Simulation summary

PBEsol ΔSCF on r²SCAN+rVV10 geometries predicts that a surface Ni atom (bonded to H and 5 Si, and to Ge of the adsorbate; 0.2 Å above the adsorbate-free surface's top heavy atom) beside intact adsorbed GeH4 on clean NiSi(010) (Pnma setting, b the shortest axis) (θ = 0.89 nm⁻²) (remark: its lab check passed, but had no case like this; the thin slab distorts; the surface is metastable, as it has a lower form; partly dissociated, with a bond stretched by over 18%; at best metastable, as a reacted form is lower) has a Ni 2p3/2 BE shift from the substrate signal of -0.42 eV.